DFT results

[HISS] NpAlGa in P6/mmm, (0001)-plane biaxial strain: +2.4%: calculated band gap = 0.00 eV
[LDA] BaY₂Se₃ in P3̄m1, P3̄m1 configuration: density of electronic states g(E) within roughly 0.4 eV on either side of the Fermi level = 0.411 states/eV per atom
[MACE-MPA-0 (machine-learned potential)] Ta₅Mn₃ in P4/mmm: formation energy from the elements = -0.22 eV atom⁻¹
[r2SCAN] CsRbCu4Cl4I2 in Pm: formation energy from the elements = -1.08 eV atom⁻¹
[MS-PBEl] PdLi₆ in R3̄m: calculated band gap = 0.00 eV
[LDA] Zr₄Ni₅Au₃Sn₄ in P4̄3m (remark: doubtful): density of electronic states g(E) within roughly 0.4 eV on either side of the Fermi level = 0.401 states/eV per atom
[rev-vdW-DF2] SnSeS in P3̄m1: electron effective mass m* = 0.33 m0
[r2SCAN] ZrSeS in P4̄m2, uniaxial strain ∥ [100]: -0.5%: elastic strain energy = 0.167 meV/atom, uniaxial stress (tension positive) = -0.383 GPa
[PBEsol] MgIn2SeSTe2 in P1, P1 order with 50% unlike pairs: V/N = 30.5 Å3/atom
[TM] Cs₂IrF₆ (cesium hexafluoroiridate(IV)) in Fm3̄m: density of electronic states g(E) within roughly 0.2 eV on either side of the Fermi level = 0.907 states/eV per atom, spin polarization ratio near the Fermi energy = -99.81 %, highest spin moment of any atom = 0.710 Bohr magnetons
[PBEsol] Sr₃Mg₂Ag₂P₄ in P3̄m1 (remark: without LO-TO splitting): ω_max(Γ) = 331 cm-1
[PBEsol] TiCrNi6 in Pmm2: V/N = 10.9 Å3/atom
[MACE-MPA-0 (machine-learned potential)] AuPd₂SnBi in P3m1 (remark: without LO-TO splitting): ω_max(Γ) = 160 cm-1
[PET-OMat-S (machine-learned potential)] PdCoNiAuIn6 in Pm, +3% biaxial strain in the (001) plane: elastic strain energy = 14.25 meV/atom, average in-plane stress (tensile positive) = 3.605 GPa
[BEEF-vdW] SnSe2 in R-3m, on the lattice of SnS2: calculated minimum direct energy gap = 0.762 eV [measured: unstrained SnSe2 (CdI2 type (C6), P-3m1): smallest direct gap = 1.62 eV (direct transition, optical absorption)]
[r2SCAN] Sc₄P₃Bi in Pm3̄m, with the lattice vectors of Y₄P₃Bi: calculated band gap = 0.00 eV
[MS-B86bl] Pd₂Pb in P6₃/mmc, (0001)-plane biaxial strain: -1% (remark: doubtful: the average over energy may be far from the value at the Fermi level itself, and can even change the other way): density of electronic states g(E) within roughly 0.2 eV on either side of the Fermi level = 0.493 states/eV per atom
[r²SCAN+D3(BJ)] ScBi₃Sb₂S₉ in P3m1: electron effective mass m* = 0.27 m0
[r²SCAN+D3(BJ)] GaBr2I in C2/m, at 4 GPa: calculated minimum direct energy gap = 3.124 eV
[HSE06] CsKS in Pnma: calculated band gap = 3.46 eV
[PBEsol] Zn7S5Se2 in C2/m: density of electronic states g(E) within roughly 0.4 eV on either side of the Fermi level = 0.211 states/eV per atom
[PBEsol] ZrNi₇ in P6̄m2: density of electronic states g(E) within roughly 0.2 eV on either side of the Fermi level = 1.587 states/eV per atom, spin polarization ratio near the Fermi energy = -36.52 %, highest spin moment of any atom = 0.239 Bohr magnetons
[HSE06] YAuOTe in Cmme, on the lattice of YAuOSe: calculated band gap = 0.66 eV
[HSE06] Mg2CdZnS4 in P3m1: formation energy from the elements = -1.18 eV atom⁻¹